When layered hexagonal (held flat) GaN with Zn on 25% of the cation sites and Si on 25% of the cation sites (stress-free, one quasi-random Ga24Zn12Si12N48 cell) is calculated with HSE06 on r2SCAN+rVV10 geometries (remark: not checked against measurements), the VBO vs. wurtzite phase, anion-site alignment is 0.22 eV and the CBM offset from the wurtzite phase with alignment at the anions is -0.12 eV.
We ran HSE06 (partly with r2SCAN force constants) + T-matrix and Boltzmann transport on interstitial Mg in β-Si3N4 (P63/m) (charge +2, no free-carrier scattering, averaged over directions) (remark: the same calculation in r2SCAN missed its lab check on dopants that give free carriers; the defect's scattering is probably a little low; this method makes the pure crystal's conductivity far too high; rough, as an atom is too loosely held to be harmonic) and found that its lattice thermal conductivity at room temperature for a defect concentration of 1 × 10¹⁷ cm⁻³ is 204 W/m·K, its lattice thermal conductivity κ_L (300 K, 1e18 defects/cm³) is 203 W/m·K, its lattice thermal conductivity at room temperature for a defect concentration of 1 × 10¹⁹ cm⁻³ is 194 W/m·K, its lattice thermal conductivity at room temperature for a defect concentration of 1 × 10²⁰ cm⁻³ is 145 W/m·K and its 300 K lattice thermal conductivity at a defect density of 1E21 cm-3 is 60.5 W/m·K.
We ran DD-PBE0 on HSE06 geometries on As on Si's site next to interstitial O in alpha-quartz SiO2 (P3221) (charge 0, spin 1/2, about C1 symmetry, nucleus: Si with 4 O at 1.61 Å, 3.25 Å from the atom with the most spin) and found that its atomic spin population (Voronoi partitioning) is 0.000 electrons.
When an iridium interstitial (Irᵢ) in α-Al₂O₃ (R3̄c, no. 167) (N↑ − N↓ equivalent to 0 μB at q = +3 and 1 μB at q = +2, higher-lying local minimum at q = +2) is calculated with HISS (remark: the same atoms are lower as another defect; such barriers missed their lab check, and real ones can be far lower), the nonradiative electron capture barrier in the Marcus approximation, charge state +3 before capture is 0.60 eV, the classical hole-capture energy barrier from the crossing of the configuration-coordinate curves, initial charge +2 is 1.69 eV and the Marcus barrier height for hole trapping at the defect with charge +2 is 1.37 eV.